DFT results

The reaction [C3H7O]* + HfCp(NMe2)3 → NMe2* + [C3H7O]Hf(C5H5)(NMe2)2 (HfCp(NMe2)3 = (cyclopentadienyl)tris(dimethylamido)hafnium) at a full inhibitor layer of isopropanol (bound by iPrOH → C3H7O* + ½ H2; 3.4 per nm²) on clean Cu(111) (1.48 nm² supercell) was studied in rev-vdW-DF2//r²SCAN+rVV10 (remark: not checked against measurements), where its reaction energy to the adsorbed products, relative to the separated reactants equals -0.66 eV and its reaction energy from the separated reactants to the separated products equals -0.05 eV.